Simulation summary

stibnite Sb2S3 (Pnma), Ca on Sb's site, on the 4c site with 6 S neighbours at a mean 2.84 Å | r²SCAN+rVV10 | distance between Ca and its nearest neighbor S in the +1 charge state: 2.79 angstrom | displacement of Ca from the lattice site in charge state +1: 0.70 angstrom | distance between Ca and its nearest neighbor S in the -1 charge state: 2.84 angstrom | displacement of Ca from the lattice site in charge state -1: 0.40 angstrom